SiMe3(OH) adsorbed on amorphous SiO2 with 4.1 OH per nm², 0.69 intact molecules per nm² by rev-vdW-DF2//r2SCAN+rVV10 (remark: the same calculation in r2SCAN+rVV10 missed its lab check; one small patch, and a learned potential made the glass; the surface is metastable, as it has a lower form) => adsorption energy (negative if bound) -1.09 eV
adsorbed SiH₂I₂ on Cu(111) by RPBE//rev-vdW-DF2 (remark: the same calculation in rev-vdW-DF2 missed its lab check; an adsorbate has partly split; some starts fell apart, so it may be short-lived) => adsorption energy E_ads (negative = bound) -0.70 eV, formation energy taking HI(g), SiH₄(g) and H₂(g) as reference states -1.93 eV
CF2 adsorbed on Si(100)-(2×1), with one OH and one H on each dimer, and every OH on the same side of the row, coverage 0.85 per nm², intact by r2SCAN+rVV10 (remark: not checked against measurements; at best metastable, as a reacted form is lower in r2SCAN+rVV10) => adsorption energy (negative if bound) -0.45 eV
SiH4 adsorbed on amorphous HfO2 with 6.7 F per nm², coverage 0.84 per nm², intact by ωB97M-V//r2SCAN+rVV10 (remark: not checked against measurements; one small patch, and a learned potential made the glass; the surface is metastable, as it has a lower form) => adsorption energy (negative if bound) -0.53 eV
C(CH₂CH₃)CH₂CH₂CHCHCH ring adsorbed on Ru(101̄1) by optB88-vdW//rev-vdW-DF2 (remark: the same calculation in rev-vdW-DF2 missed its lab check) => adsorption energy E_ads (negative = bound) -2.66 eV, formation energy relative to CH₄(g) and H₂(g) 4.92 eV
MoF₆ on the hydroxylated (111) surface of cubic bixbyite Y₂O₃, 3.1 bridging OH nm⁻², 0.52 intact molecules per nm² by ωB97M-V//r2SCAN+rVV10 (remark: not checked against measurements; a bond of the surface opens) => adsorption energy (negative if bound) -4.12 eV
BuOH adsorbed on hydroxylated anatase TiO2(001), with 4.7 terminal OH per nm², 0.78 intact molecules per nm² by rev-vdW-DF2//r2SCAN+rVV10 (remark: not checked against measurements; the real surface's reconstruction is left out) => adsorption energy (negative if bound) -0.82 eV
CO on an otherwise clean Ta(110) surface, 0.81 intact molecules per nm² by r2SCAN+rVV10 (remark: this method missed its lab check) => adsorption energy (negative if bound) -3.37 eV
CH3OH adsorbed on Sc/Si-terminated ScSi(010) (axes c < a < b) by rev-vdW-DF2 (remark: this method missed its lab check; the program warned about an electronic state) => adsorption energy E_ads (negative = bound) -0.95 eV, formation energy taking CH₄(g), H₂O(g) and H₂(g) as reference states 0.22 eV
adsorbed BH₂Cl on Mo(321) by r2SCAN+rVV10//rev-vdW-DF2 (remark: the same calculation in rev-vdW-DF2 missed its lab check; some starts fell apart, so it may be short-lived) => adsorption energy E_ads (negative = bound) -2.96 eV, formation energy taking BH₃(g), HCl(g) and H₂(g) as reference states -3.91 eV
atomic N adsorbed on fluorinated α-Al2O3(0001), with 15.3 bridging F per nm², 0.73/nm² coverage by HSE06-D3//r2SCAN+rVV10 (remark: not checked against measurements) => adsorption energy (negative if bound) -0.07 eV, adsorption energy relative to ½ N₂ 4.83 eV
SiHMe3 adsorbed on bare InP(110), coverage 0.68 per nm², intact by RPBE-D3//r2SCAN+rVV10 (remark: the same calculation in r2SCAN+rVV10 missed its lab check) => adsorption energy (negative if bound) -0.56 eV
SiCl₂I₂–MoSi₂(110) adsorption system (tetragonal substrate, molybdenum/silicon surface termination) by RPBE//rev-vdW-DF2 (remark: the same calculation in rev-vdW-DF2 missed its lab check) => adsorption energy E_ads (negative = bound) -1.15 eV, formation energy with HCl(g), SiH₄(g), HI(g) and H₂(g) as reference species -3.64 eV
surface-bound CO on aluminum-terminated Al₃Ta(110) by RPBE//rev-vdW-DF2 (remark: the same calculation in rev-vdW-DF2 missed its lab check) => adsorption energy E_ads (negative = bound) -0.51 eV, formation energy taking CH₄(g), H₂O(g) and H₂(g) as reference states 2.21 eV
surface-bound HI on aluminum-terminated Al₃Ti(110) by optB88-vdW//rev-vdW-DF2 (remark: the same calculation in rev-vdW-DF2 missed its lab check; some starts fell apart, so it may be short-lived) => adsorption energy E_ads (negative = bound) -0.34 eV
AlMe3 adsorbed on 4H-SiC(0001), with one OH on each top Si atom, 1.02 intact molecules per nm² by rev-vdW-DF2//r2SCAN+rVV10 (remark: not checked against measurements; an idealized termination; counts from the monomer, though the vapour can be largely dimers) => adsorption energy (negative if bound) -0.64 eV